Computed values

With DFT-PBEsol, we obtain for YNi4Sn in Cmmm an atomic volume of 14.8 Å3/atom.
With DD-r²SCANH, we obtain for TlInCl3 in R3, no. 146 (biaxially strained by +1.5% in the (0001) plane, cell otherwise fixed) a computed Eg^dir of 4.248 eV.
With DFT-r2SCAN, we obtain for Ga6As5N in P31m (remark: doubtful: the gap is so narrow that the bands may be crossed or inverted) a computed band gap of 0.14 eV.
With DFT (LDA), we obtain for CuTlGeS4 in I-4, no. 82 (in the CuInGeS4 lattice) a computed Eg^dir of 0.624 eV.
With DFT (LDA), we obtain for B2Al2P3Sb in R3m a mean density of states in a window of roughly ±0.2 eV centred on EF of 0.253 states/eV per atom.
With DFT-r2SCAN, we obtain for K2PbF6 in P-3m1 a computed band gap of 4.24 eV.
With TASK, we obtain for Mg2AgSb in Fm-3m, no. 225 a computed band gap of 0.00 eV.
With DFT (LDA), we obtain for Zr2MgIn in Cmmm, no. 65 a heat of formation of -0.22 eV per atom.
With r²SCAN+D3(BJ), we obtain for MgCdSc8Zr2 in I4/mmm (+1.6% biaxial strain in the (110) plane) a mean density of states in a window of roughly ±0.4 eV centred on EF of 1.328 states/eV per atom, an E_strain of 5.088 meV per atom and a mean biaxial stress (tension positive) of 2.068 GPa.
Calculations on Pb4SnTe5 in R-3m, no. 166 (under biaxial strain of -2% in the (0001) plane) with GFN1-xTB (tight binding) (remark: without LO-TO splitting) yield a top zone-centre optical mode of 199 cm^-1.
Calculations on Ba2YAgO4 in P4/mmm, no. 123 with DFT-r2SCAN (remark: without LO-TO splitting) yield a top zone-centre optical mode of 633 cm^-1.
With DFT-PBEsol, we obtain for Ag4TiSe4 in I-42m, no. 121 an elastic modulus C33 of 60.51 GPa, an elastic modulus C44 of 10.07 GPa, a Poisson's ratio from the Hill-averaged bulk and shear moduli of 0.378, an isotropic aggregate VP of 3.422 km/s, a shear sound speed (polycrystalline) of 1.514 km/s and a θD from the mean sound velocity of 176.8 K.